According to HSE06 + SOC, free carriers (electrons) in SrSnTe2 (space group P4/mmm, no. 123) has a Seebeck coefficient at 300 K and a carrier concentration of 1e+18 cm⁻³ of -266 μV/K, a Seebeck coefficient at 300 K and a carrier concentration of 1e+19 cm⁻³ of -117 μV/K and a Seebeck coefficient at 300 K and a carrier concentration of 1e+20 cm⁻³ of -62 μV/K.
At the r²SCAN + SOC level, free carriers (electrons) in Ba5Sb3F (space group I4/mcm, no. 140) (remark: The undoped crystal's own electrons and holes change the coefficient by 10 μV/K or more up to 10¹⁸ per cm³ at 900 K, and the second set's often at heavier doping and lower temperature too. Those values hang on the gap, and on giving electrons and holes the same relaxation time. r2SCAN usually makes a gap too narrow. HSE06 gives these bands a gap of 0.95 eV) shows a Seebeck coefficient at 300 K and a carrier concentration of 1e+18 cm⁻³ of -412 μV/K, a Seebeck coefficient at 300 K and a carrier concentration of 1e+19 cm⁻³ of -236 μV/K, a Seebeck coefficient at 300 K and a carrier concentration of 1e+20 cm⁻³ of -132 μV/K and a Seebeck coefficient at 300 K and a carrier concentration of 1e+21 cm⁻³ of -41 μV/K.